DFT results

According to HSE06, an As_{Al}⁰ center (site 4 of 6) in ordered In0.25Al0.75P0.625As0.375 (P3m1) (relative to the pure elements, supercell of 64 atoms) (remark: doubtful: it includes the strain energy of another functional's geometry) has a defect formation energy of 2.8 eV.
According to BEEF-vdW, an Al_{Fe} center in triiron tetraselenide (R-3) (substitution level 1/12) has a density of states within about 0.4 eV of the Fermi level of 0.671 states/eV per atom, a spin polarisation near the Fermi level of -12.62 %, a net spin moment of the cell of 15.45 μB and a largest spin moment on one atom of 1.704 μB.
At the SCAN+rVV10 level, a neutral P vacancy (site 2 of 3) in Ga6Al2P3As5 (Pm) (32-atom cell) shows a calculated gap between filled and empty levels of 0.000 eV.
At the PBEsol level, SrPdAuSi2 (I-4m2) shows a density of states within about 0.2 eV of the Fermi level of 0.448 states/eV per atom, a shear modulus (Hill average) of 47.19 GPa, a Young's modulus (Hill average) of 123.0 GPa, an elastic constant C11 of 170.1 GPa, an elastic constant C12 of 52.07 GPa and an elastic constant C13 of 80.91 GPa.
At the TM level, Ti5Cu (Cmmm) shows a density of states within about 0.2 eV of the Fermi level of 1.465 states/eV per atom.
At the MACE-MPA-0 (machine-learned potential) level, TiAgAl2 (I-4m2) (remark: without LO-TO splitting) shows a top optical phonon of 301 cm⁻¹.
According to PBEsol+SOC, a Mn_{B} center in magnesium boronitride (P4/mmm) (substitution level 1/8) (remark: doubtful) has a net spin moment of the cell of 0.499 μB, a largest spin moment on one atom of 1.207 μB and a largest orbital moment on one atom, in size of 0.090 μB.
At the PET-OMat-S+D3(BJ) (machine-learned potential) level, ordered In0.4Al0.4Ga0.2As0.8Sb0.2 (Imm2) shows a shear modulus (Hill average) of 30.92 GPa, a Young's modulus (Hill average) of 79.08 GPa, a highest zone-centre vibration of the computed cell of 355.3 cm⁻¹, an energy of mixing from In2Ga3As4Sb and In2Al3As4Sb in the Imm2 structure of -5.23 meV/atom, a Poisson's ratio (Hill average) of 0.279 and a Vickers hardness (empirical estimate) of 4.669 GPa.
At the PBEsol level, an I_{Te} center (3-fold site) in RuFeTe4 (P2/m) (substitution level 1/16) shows a net spin moment of the cell of 0.996 μB and a largest spin moment on one atom of 0.263 μB.
At the vdW-DF3-opt2 level, Cu2HfS2Se (C2/m) shows a hole mass (harmonic mean over directions) of 0.500 m_e.
According to r2SCAN+SOC, the (110) surface of LaPt (Fm-3m) (16.8 Å film) has a density of states within about 0.2 eV of the Fermi level of 0.586 states/eV per atom.
At the r2SCAN+rVV10 level, the (110) facet of ScPdAg (I4mm) (film thickness 9.7 Å) (remark: doubtful) shows a density of states within about 0.2 eV of the Fermi level of 0.540 states/eV per atom.